Simulation summary

Compound	Theory	Remark	ΔE_elec of reaction [eV]	Gibbs free energy change at 200 °C for gaseous reactants and products each at 1 bar [eV]	Gibbs free energy change at 300 °C for gaseous reactants and products each at 1 bar [eV]	Gibbs free energy change at 400 °C for gaseous reactants and products each at 1 bar [eV]
HfCl4(g) + 3 SiH4(g) → HfSi(s) + 2 SiCl2(g) + 6 H2(g)	optB88-vdW//rev-vdW-DF2	this method missed its lab check, putting depositions too far uphill	3.69	1.18	0.71	0.23